Simulation summary

When Hf₂Au on an O-terminated diamond(111) substrate is calculated with DFT-r2SCAN, the interfacial energy γ is -7.22 J/m². When P-4m2 AlGaAs2(100) [zincblende (110)] on P-4m2 AlInAs2(112) [zincblende (110)], fit 3 is calculated with r2SCAN+rVV10 with dielectric-dependent hybrid r2SCAN band edges (remark: not checked against measurements), the valence-band offset (film minus the substrate) is -0.14 eV and the conduction-band offset (film minus the substrate) is 0.13 eV. When Cmcm HfSi2(010) on Fm-3m BaSe(100) is calculated with r2SCAN+rVV10, the shortest film–substrate distance is 2.46 Å and the interface dipole Δ is 2.02 eV. When TaSn₂ on an In₂AsP(001) substrate is calculated with DFT-r2SCAN, the interfacial energy γ is 0.62 J/m². We ran r2SCAN+rVV10 on ZrW₂(111) grown on Nb₂O₅(100) (remark: this method failed a lab check: work of separation) and found that its work of separation (WoS) is 3.86 J/m². When Li₂Te(111) deposited on Sb₂Se₃(100) is calculated with r2SCAN+rVV10 with HSE06 band edges, the valence-band offset (film minus the substrate) is 0.53 eV and the conduction-band offset (film minus the substrate) is 2.11 eV. When SrS₂(112) grown on InS(010) is calculated with r2SCAN+rVV10, the work of separation (WoS) is 0.72 J/m², the shortest film–substrate distance is 2.55 Å and the interface dipole Δ is -1.99 eV. We ran r2SCAN+rVV10 on Cu₃Ge(001) grown on CsO(010) (remark: this method failed a lab check: work of separation) and found that its work of separation (WoS) is 0.87 J/m². When the Li(110)/trigonal SiO₂(011̄1) contact is calculated with r2SCAN+rVV10 with HSE06 band edges (remark: this method failed a lab check: a barrier's change between two metals on one substrate), the electron barrier height is 1.81 eV and the hole barrier height is 6.06 eV. We ran DFT-HSE06 on NiSi(101)/Si(111) interface with P substituted for Si (sheet concentration of 1.95×10¹⁴ atoms/cm²) (remark: an idealized interface; the same calculation in r2SCAN failed its lab check) and found that its energy difference ΔE for Si-site substitution in bulk-like Si, measured from the main interface site is 1.39 eV, its E_rel (substitutional, Si atomic layer 3, main interface site = 0) is 1.10 eV, its energy on the Si site in the first atomic layer of NiSi relative to the main interface site is 0.00 eV and its energy at the Si site in bulk NiSi relative to the main interface site is 1.11 eV. We ran r2SCAN+rVV10 on cubic ZnS(100) grown on In₂S₃(001) and found that its work of separation (WoS) is 0.79 J/m², its shortest film–substrate distance is 2.42 Å and its interface dipole Δ is -0.05 eV. In the lab, Pt on C (graphite) shows a work of adhesion of 2.19 J/m² (2073 K, liquid metal, carbon-free melt, non-equilibrium contact). We ran r2SCAN+rVV10 on Pt(001) on C(110) (diamond structure) (remark: this method failed its lab check) and found that its interfacial cleavage energy is 4.55 J/m², its Wad (capped at 2γ_metal) is 4.55 J/m² and its angle of contact is 35 °. When CaAu₅ on a Si(111) substrate is calculated with r2SCAN with HSE06 band edges (remark: this method failed its lab check), the electron barrier height is 0.68 eV and the hole barrier height is 0.44 eV. When Pm-3m SrMg(100) on I41/a CaZnF4(001) is calculated with r2SCAN+rVV10, the shortest film–substrate distance is 2.37 Å and the interface dipole Δ is -0.27 eV. We ran r2SCAN+rVV10 with HSE06 band edges on the WB₂(101̄2)/MgO(100) contact (remark: this method failed a lab check: a barrier's change between two metals on one substrate) and found that its electron barrier height is 3.44 eV and its hole barrier height is 3.25 eV. We ran r2SCAN+rVV10 on HfW₂(110) grown on Bi₄Si₃O₁₂(110) (remark: this method failed a lab check: work of separation) and found that its work of separation (WoS) is 3.04 J/m².